Formula & Space group & System & Method & Remark & Result & experimental value \\
\hline
MgCd2V2O8 & P21/c & temperature: 300 & Boltzmann equation in PET-MAD, on a structure that the potential relaxed and DFT didn't & - & mean width of the phonons, as a share of their frequency, at 300 K by the Boltzmann equation in a learned potential 10.80 % & - \\
tetragonal ordered LiTa₀.₅Nb₀.₅RhIn & P-4m2 & - & HSEsol & - & calculated band gap 1.29 eV & - \\
orthorhombic Ca₂TiO₃ & Immm & - & r²SCAN & - & largest atomic moment 0.20 μB; magnetisation 0.00 T; size of the spin polarisation at Fermi level 0.00 %; lead of parallel spins over the best other order -7 meV per magnetic atom & - \\
orthorhombic Rb₂UWSb₂O₁₂ & Pmc2₁ & - & r²SCAN & - & bulk modulus 85 GPa & - \\
monoclinic Be₂AlVO₆ & C2 & - & r²SCAN & - & formation energy -2.77 eV per atom & - \\
AgRh2Ir3Sb4Te8 & P-3 & - & r2SCAN+rVV10 & - & net magnetic moment 0.00 μB per atom & - \\
Ra2PbTiO6 & P63/mmc & - & G0W0 from r2SCAN & - & electrons' onset of fast impact ionisation by G0W0 9.3 eV; calculated band gap by G0W0, as the ionisation rates use it 2.00 eV; holes' onset of fast impact ionisation by G0W0 4.0 eV; lifetime of electrons 15 eV above the conduction bottom by G0W0 1.83 fs & - \\
orthorhombic PbHfO₄ & Cmmm & - & r²SCAN & - & volume 13.3 Å³ per atom & - \\
hexagonal LiAgGe & P6₃/mmc & spin-orbit: if heavy & anisotropic Eliashberg theory in r2SCAN & - & superconducting temperature by anisotropic Eliashberg theory in r2SCAN, with any correction for spin-orbit coupling 3.5 K & - \\
WMo2Tc3Al & P4/mmm & (001) surface & GGA-PBEsol & - & surface energy 2.57 J/m² & - \\
Sr2CaWO6 & P21/c & (010) surface & r²SCAN & perhaps lowered by a distortion & surface energy 1.12 J/m² & - \\
monoclinic Ba₂Te₇O₁₆ & C2 & - & HSE & - & net magnetic moment 0.00 μB per atom & - \\
orthorhombic copper metagermanate & Pmma & - & r2SCAN+U & - & net magnetic moment 0.00 μB per atom & - \\
Ni3Ga2Ge & P6/mmm & spin-orbit: if heavy & r²SCAN & - & resistivity at 300 K of a square wire 8 nm wide in r2SCAN, with any correction for spin-orbit coupling 10.8 μΩ cm & - \\
hexagonal LaNb₃O₆ & P6₃22 & - & r2SCANh & - & static dielectric constant 13.5 & - \\
tetragonal ordered Mg₀.₅Cd₀.₂₅Zn₀.₂₅Se & I-42m & - & r2SCAN+rVV10 & - & lattice thermal conductivity along a at 300 K by the Boltzmann equation in r2SCAN 7.61 W/(m K); lattice thermal conductivity along b at 300 K by the Boltzmann equation in r2SCAN 7.61 W/(m K); lattice thermal conductivity along c at 300 K by the Boltzmann equation in r2SCAN 6.27 W/(m K); free path beyond which half of the heat is carried at 300 K by the Boltzmann equation in r2SCAN 115.4 nm; mean lattice thermal conductivity with one isotope of each element at 300 K by the Boltzmann equation in r2SCAN 7.42 W/(m K); share of the heat-carrying phonons' scattering that is by four-phonon collisions in r2SCAN with dispersion forces at 300 K 17 % & - \\
trigonal CuTi₂BSe₂ & P3m1 & - & r²SCAN & - & formation energy -0.76 eV per atom & - \\
cristobalite-type BPO4 & I-4 & - & r²SCAN & - & density 2.78 g/cm³; energy above competing phases -186 meV/atom & density = 2.807 g/cm³ (tetragonal, X-ray density, hydrothermally grown) \\
tetragonal TlCuO & I-4m2 & temperature: 300 & Boltzmann equation in r2SCAN+U & - & mean width of the phonons, as a share of their frequency, at 300 K by the Boltzmann equation in r2SCAN+U 8.89 % & - \\
GeSi7C8 & P63mc & (0001) surface & r²SCAN & may be polar & surface energy 3.85 J/m² & - \\
monoclinic iron monoxide & C2/c & - & r2SCAN+U & - & formation energy -1.43 eV per atom & FeO (wüstite, Fm-3m): formation enthalpy = -272 kJ/mol (298.15 K, actual composition about Fe0.95O) \\
SrCa(O2)2 & C2/m & - & r2SCAN+rVV10 & - & formation energy -2.16 eV per atom & - \\
calcite-type aluminium orthoborate & R-3c & temperature: 300 & Boltzmann equation in the hybrid HSE06 & - & mean lattice thermal conductivity at 300 K by the Boltzmann equation in HSE06 42.18 W/(m K); lattice thermal conductivity in HSE06 at 300 K in the worst direction 40.6 W/(m K); ratio of the best direction's lattice thermal conductivity to the worst's at 300 K by the Boltzmann equation in HSE06 1.06; mean width of the phonons, as a share of their frequency, at 300 K by the Boltzmann equation in HSE06 0.56 %; share of the lattice thermal conductivity that is tunnelling between modes at 300 K by the Boltzmann equation in HSE06 1.09 % & - \\
monoclinic K₄Ti₉O₂₀ & C2 & - & r2SCAN+U & - & density 3.39 g/cm³; energy above competing phases 34 meV/atom & - \\
PtIrTeSe3 & Pnma & - & r²SCAN & - & net magnetic moment 0.00 μB per atom & - \\
Ti2InN & R-3m & (10-17) surface & r²SCAN & - & surface energy 1.47 J/m² & - \\
HfZr3O8 & I-42m & - & r²SCAN & - & lattice thermal conductivity in its best direction at 300 K by the Boltzmann equation in r2SCAN 3.79 W/(m K) & - \\
zinc-blende beryllium selenide & F-43m & - & HSE & - & volume 17.1 Å³ per atom & - \\
rhombohedral ordered PbZr₀.₅Ti₀.₅O₃ & R3m & - & HSE & - & volume 13.4 Å³ per atom & - \\
Te8S & C2 & temperature: 600, bands: hse06, carriers: holes, doping: 19 & AMSET without the carriers' screening of phonons (r2SCAN's bands fitted to HSE06's, with spin-orbit coupling) & - & share of polar phonons in the pure crystal's scattering of holes at 600 K 46 %; rate at which polar phonons scatter holes in the pure crystal at 600 K 56.7 per ps; Seebeck coefficient with 10¹⁹ holes per cm³ at 600 K by AMSET 425 μV/K & - \\
CsI2Cl5 & P-1 & - & HSE & - & calculated least direct gap 2.61 eV; calculated band gap with spin-orbit coupling 2.47 eV & - \\
orthorhombic Sr₂PtSb₂(010) surface & Cmc2₁ & - & r²SCAN & may be polar & surface energy 0.72 J/m² & - \\